Compound	Symmetry	System	Method	Result
Cu4Ag3Sn3	P3m1	under biaxial strain of -3% in the (0001) plane	SevenNet-l3i5 (machine-learned potential)	volume 18.9 Å³ per atom
LiTaO3	R-3c	sheared by +6.75% between the [0001] and [1-100] axes	HSE06	mean distance to the nearest neighbour 1.963 Å; shortest distance from O to its first shell of neighbours 1.957 Å; longest distance from O to its first shell of neighbours 2.016 Å
HfNbO4	I-4m2	-	PBEsol	formation energy -3.06 eV per atom
Rb4Te3Se	Pm	-	PET-OMat-S (machine-learned potential)	bulk modulus 11 GPa
Co21B6Sn2	Fm-3m	-	MGGAC	theoretical band gap 0.00 eV
Cd3ZnS4	P-43m	-	MS-PBEl	hole mass (harmonic mean over directions) 0.371 m_e
Mg2MoO4	C2/c	-	HSE06	net magnetic moment 0.29 μB per atom
C28H14O6	P21/c	at 8 GPa	r2SCAN+D3(BJ)	lattice constant a 6.175 Å; lattice constant b 7.274 Å; lattice constant c 16.61 Å; density 2.026 g/cm³; mean distance to the nearest neighbour 1.174 Å; shortest distance from C to its first shell of neighbours 1.071 Å
delta-TaN	Fm-3m	at 7.5 GPa	HSE06	density of states within about 0.2 eV of the Fermi level 0.303 states/eV per atom; mean Fermi velocity 12.29 10⁵ m/s
ScInAl2N4	Cmmm	at 1.5 GPa	PBEsol	volume 10.3 Å³ per atom
HgMg2S2Te	P3m1	uniaxial strain ∥ [0001]: +0.5%	vdW-DF3-opt1	energy relative to the unstrained cell 0.088 meV/atom; uniaxial stress, positive in tension 0.280 GPa
GaB2As3	Imm2	-	HSE06	density 5.384 g/cm³; mean distance to the nearest neighbour 2.132 Å; lattice constant a 3.550 Å; lattice constant b 10.72 Å; lattice constant c 5.122 Å; mean distance from the As site to its first shell of neighbours 2.106 Å